## amorphous InGaZnO4 of low density (4.75 g/cm³), Zn atom (bonded to 4 O; 2.58 Å from the defect) at interstitial H (charge +1; as a hydroxyl; nearest metals Zn at 2.5 Å, Ga at 2.6 Å, Zn at 2.6 Å, In at 2.6 Å and In at 2.8 Å)
DFT (r2SCAN) results
remark: such values missed their lab check; a learned potential made the glass; the sign means little, as η is near 1
nuclear quadrupole coupling constant C_Q of ⁶⁷Zn: 14.9 MHz
η (EFG): 0.94